With RPBE//r2SCAN+rVV10, we obtain for an amorphous Si3N4 model with F and NH, rearranged, after 1.7 N per square nanometre were each replaced by 3 F (1.16 nm² cell) (remark: a rebuilt layer, which a real surface needn't reach; one patch of a glass that a learned potential made) an E_vac(modified) − E_vac(unmodified), each relative to the potential deep in the slab of 0.55 eV.